Q: What does transition-state theory on r2SCAN+rVV10 give for one NH3 molecule in glassy Si4O5N2 (at one cell's bottleneck, in a ring of 7 Si, 3 N and 4 O atoms, centred 1.95 Å from the nearest atom of the undisturbed glass, closest contact H to O 2.32 Å) (remark: not checked against measurements; a learned potential made the glass; uncertain by an order of magnitude or more; a real film may be far more permeable)?
A: The log₁₀[P/(mol m⁻¹ s⁻¹ Pa⁻¹)] (that cell, dilute gas, 200 °C) is -22.3, the log₁₀[P/(mol m⁻¹ s⁻¹ Pa⁻¹)] (that cell, dilute gas, 400 °C) is -20.1 and the log₁₀[P/(mol m⁻¹ s⁻¹ Pa⁻¹)] (that cell, dilute gas, 900 °C) is -17.7.

Task: estimate the transition-state theory on r2SCAN+rVV10 result for one N2 molecule in amorphous Y2O3 (at one cell's bottleneck, in a ring of 4 Y and 4 O atoms, centred 1.4 Å from the nearest atom of the undisturbed glass, closest contact N to O 2.30 Å) (remark: not checked against measurements; a learned potential made the glass; bonds of the glass change; one of the path's saddles is unconfirmed, so the barrier may be too low; a lower path may be missing; uncertain by an order of magnitude or more; a real film may be far more permeable).
Answer: log₁₀[P/(mol m⁻¹ s⁻¹ Pa⁻¹)] (that cell, dilute gas, 25 °C) -72.7, log₁₀[P/(mol m⁻¹ s⁻¹ Pa⁻¹)] (that cell, dilute gas, 200 °C) -51.7 and log₁₀[P/(mol m⁻¹ s⁻¹ Pa⁻¹)] (that cell, dilute gas, 400 °C) -40.9

Task: estimate the transition-state theory on r2SCAN+rVV10 result for one N2 molecule in glassy ZrSiO4 (at one cell's bottleneck, in a ring of 1 Zr, 6 Si and 7 O atoms, centred 1.69 Å from the nearest atom of the undisturbed glass, closest contact N to O 2.46 Å) (remark: not checked against measurements; a learned potential made the glass; uncertain by an order of magnitude or more; a real film may be far more permeable).
Answer: log₁₀[P/(mol m⁻¹ s⁻¹ Pa⁻¹)] (that cell, dilute gas, 25 °C) -49.4, log₁₀[P/(mol m⁻¹ s⁻¹ Pa⁻¹)] (that cell, dilute gas, 200 °C) -36.9, log₁₀[P/(mol m⁻¹ s⁻¹ Pa⁻¹)] (that cell, dilute gas, 400 °C) -30.5 and log₁₀[P/(mol m⁻¹ s⁻¹ Pa⁻¹)] (that cell, dilute gas, 900 °C) -24.0

Q: What does transition-state theory on r2SCAN+rVV10 give for one Ar atom in amorphous As2Se3 (remark: not checked against measurements; a learned potential made the glass; uncertain by an order of magnitude or more; a real film may be far more permeable; in some cells one of the path's saddles is unconfirmed, so the barrier may be too low, or a lower path may be missing, or the top is approximate, as no saddle converged)?
A: The 5-cell median of log₁₀ permeability at 25 °C in the dilute limit, with permeability in mol·m/(m²·s·Pa) is -31.0, the 5-cell median of log₁₀ permeability at 200 °C in the dilute limit, with permeability in mol·m/(m²·s·Pa) is -24.7 and the 5-cell median of log₁₀ permeability at 400 °C in the dilute limit, with permeability in mol·m/(m²·s·Pa) is -21.5.

Task: estimate the transition-state theory on r2SCAN on r2SCAN+rVV10 geometries result for one Ne atom in glassy Y2Si2O7 (remark: not checked against measurements; a learned potential made the glass; uncertain by an order of magnitude or more; a real film may be far more permeable).
Answer: 5-cell median of log₁₀ permeability at 25 °C in the dilute limit, with permeability in mol·m/(m²·s·Pa) -49.3, 5-cell median of log₁₀ permeability at 200 °C in the dilute limit, with permeability in mol·m/(m²·s·Pa) -36.2, 5-cell median of log₁₀ permeability at 400 °C in the dilute limit, with permeability in mol·m/(m²·s·Pa) -29.5 and 5-cell median of log₁₀ permeability at 900 °C in the dilute limit, with permeability in mol·m/(m²·s·Pa) -22.8

Q: What does transition-state theory on r2SCAN+rVV10 give for one NH3 molecule in glassy TiSi2O6 (remark: not checked against measurements; a learned potential made the glass; uncertain by an order of magnitude or more; a real film may be far more permeable; in some cells one of the path's saddles is unconfirmed, so the barrier may be too low, or a lower path may be missing, or counted from a lower form of the glass)?
A: The 5-cell median of log₁₀ permeability at 200 °C in the dilute limit, with permeability in mol·m/(m²·s·Pa) is -20.4, the 5-cell median of log₁₀ permeability at 400 °C in the dilute limit, with permeability in mol·m/(m²·s·Pa) is -19.1 and the 5-cell median of log₁₀ permeability at 900 °C in the dilute limit, with permeability in mol·m/(m²·s·Pa) is -17.5.

Task: estimate the transition-state theory on PBE0-D3(BJ) on r2SCAN+rVV10 geometries result for one HF molecule in amorphous SiOₓ with x = 1.5 (modelled as Si44O66) (remark: not checked against measurements; the glass is a bond-switching model; uncertain by an order of magnitude or more; a real film may be far more permeable; in some cells a lower path may be missing).
Answer: 5-cell median of log₁₀ permeability at 200 °C in the dilute limit, with permeability in mol·m/(m²·s·Pa) -18.0, 5-cell median of log₁₀ permeability at 400 °C in the dilute limit, with permeability in mol·m/(m²·s·Pa) -17.1 and 5-cell median of log₁₀ permeability at 900 °C in the dilute limit, with permeability in mol·m/(m²·s·Pa) -16.2

Task: estimate the transition-state theory on rev-vdW-DF2 on r2SCAN+rVV10 geometries result for one He atom in glassy In2O3 (remark: not checked against measurements; a learned potential made the glass; uncertain by an order of magnitude or more; a real film may be far more permeable; in some cells a lower path may be missing).
Answer: 5-cell median of log₁₀ permeability at 25 °C in the dilute limit, with permeability in mol·m/(m²·s·Pa) -46.9, 5-cell median of log₁₀ permeability at 200 °C in the dilute limit, with permeability in mol·m/(m²·s·Pa) -34.6 and 5-cell median of log₁₀ permeability at 400 °C in the dilute limit, with permeability in mol·m/(m²·s·Pa) -28.4

Task: estimate the transition-state theory on r2SCAN+rVV10 result for one H2O molecule in glassy Nb2O5 (remark: not checked against measurements; a learned potential made the glass; for the intact gas, which may also react with the glass; uncertain by an order of magnitude or more; a real film may be far more permeable; in some cells one of the path's saddles is unconfirmed, so the barrier may be too low, or a lower path may be missing, or what the saddle joins is unconfirmed, or the barrier is only a lower bound for its path, or the energy may include a settling of the glass).
Answer: 5-cell median of log₁₀ permeability at 200 °C in the dilute limit, with permeability in mol·m/(m²·s·Pa) -17.5 and 5-cell median of log₁₀ permeability at 400 °C in the dilute limit, with permeability in mol·m/(m²·s·Pa) -17.0

Task: estimate the transition-state theory on r2SCAN+rVV10 result for one triplet O2 molecule in amorphous Si40O70 cell representing SiOₓ at x = 1.75 (at one cell's bottleneck, in a ring of 7 Si and 6 O atoms, centred 2.16 Å from the nearest atom of the undisturbed glass, closest contact O to O 2.48 Å) (remark: not checked against measurements; the glass is a bond-switching model; the search can miss sites where the gas takes an electron or reacts; may hold only below about 10^5 Pa; uncertain by an order of magnitude or more; a real film may be far more permeable).
Answer: log₁₀[P/(mol m⁻¹ s⁻¹ Pa⁻¹)] (that cell, dilute gas, 25 °C) -29.7

Q: What does transition-state theory on r2SCAN+rVV10 give for one H2O molecule in amorphous Hf2Si2O5N2 (at one cell's bottleneck, in a ring of 3 Hf, 2 Si, 1 N and 4 O atoms, centred 1.84 Å from the nearest atom of the undisturbed glass, closest contact H to O 1.45 Å) (remark: not checked against measurements; a learned potential made the glass; may hold only below about 10^-5 Pa; for the intact gas, which may also react with the glass; uncertain by an order of magnitude or more; a real film may be far more permeable)?
A: The log₁₀[P/(mol m⁻¹ s⁻¹ Pa⁻¹)] (that cell, dilute gas, 25 °C) is -41.5.

Q: What does transition-state theory on r2SCAN+rVV10 give for one Ne atom in glassy GeS2 (at one cell's bottleneck, in a ring of 9 Ge and 8 S atoms, centred 2.4 Å from the nearest atom of the undisturbed glass, closest contact Ne to S 2.84 Å) (remark: not checked against measurements; a learned potential made the glass; the top is approximate, as no saddle converged; uncertain by an order of magnitude or more; a real film may be far more permeable)?
A: The log₁₀[P/(mol m⁻¹ s⁻¹ Pa⁻¹)] (that cell, dilute gas, 25 °C) is -18.0, the log₁₀[P/(mol m⁻¹ s⁻¹ Pa⁻¹)] (that cell, dilute gas, 200 °C) is -16.4 and the log₁₀[P/(mol m⁻¹ s⁻¹ Pa⁻¹)] (that cell, dilute gas, 400 °C) is -15.5.

Task: estimate the transition-state theory on r2SCAN+rVV10 result for one Xe atom in a-Si:H with C_H = 10 at.% (simulation cell: H12Si108) (at one cell's bottleneck, in a ring of 16 Si atoms, centred 1.33 Å from the nearest atom of the undisturbed glass, closest contact Xe to H 2.43 Å) (remark: not checked against measurements; a learned potential made the glass; uncertain by an order of magnitude or more; a real film may be far more permeable).
Answer: log₁₀[P/(mol m⁻¹ s⁻¹ Pa⁻¹)] (that cell, dilute gas, 25 °C) -69.4, log₁₀[P/(mol m⁻¹ s⁻¹ Pa⁻¹)] (that cell, dilute gas, 200 °C) -49.1 and log₁₀[P/(mol m⁻¹ s⁻¹ Pa⁻¹)] (that cell, dilute gas, 400 °C) -38.8

Q: What does transition-state theory on r2SCAN+rVV10 give for one N2 molecule in amorphous GeSe (at one cell's bottleneck, in a ring of 8 Ge and 5 Se atoms, centred 2.01 Å from the nearest atom of the undisturbed glass, closest contact N to Se 2.78 Å) (remark: not checked against measurements; a learned potential made the glass; the barrier is only a lower bound for its path; a lower path may be missing; the top is approximate, as no saddle converged; uncertain by an order of magnitude or more; a real film may be far more permeable)?
A: The log₁₀[P/(mol m⁻¹ s⁻¹ Pa⁻¹)] (that cell, dilute gas, 25 °C) is -40.8, the log₁₀[P/(mol m⁻¹ s⁻¹ Pa⁻¹)] (that cell, dilute gas, 200 °C) is -31.3 and the log₁₀[P/(mol m⁻¹ s⁻¹ Pa⁻¹)] (that cell, dilute gas, 400 °C) is -26.4.

Q: What does transition-state theory on r2SCAN+rVV10 give for one HF molecule in glassy SiO2 (at one cell's bottleneck, in a ring of 9 Si and 9 O atoms, centred 2.34 Å from the nearest atom of the undisturbed glass, closest contact H to O 1.68 Å) (remark: not checked against measurements; a learned potential made the glass; may hold only below about 10^4 Pa; uncertain by an order of magnitude or more; a real film may be far more permeable)?
A: The log₁₀[P/(mol m⁻¹ s⁻¹ Pa⁻¹)] (that cell, dilute gas, 25 °C) is -15.4.

Task: estimate the transition-state theory on PBE0-D3(BJ) on r2SCAN+rVV10 geometries result for one Xe atom in amorphous GeSe2 (remark: not checked against measurements; a learned potential made the glass; uncertain by an order of magnitude or more; a real film may be far more permeable; in some cells what the saddle joins is unconfirmed, or counted from a lower form of the glass, or the top is approximate, as no saddle converged).
Answer: 5-cell median of log₁₀ permeability at 25 °C in the dilute limit, with permeability in mol·m/(m²·s·Pa) -32.4, 5-cell median of log₁₀ permeability at 200 °C in the dilute limit, with permeability in mol·m/(m²·s·Pa) -25.7 and 5-cell median of log₁₀ permeability at 400 °C in the dilute limit, with permeability in mol·m/(m²·s·Pa) -22.2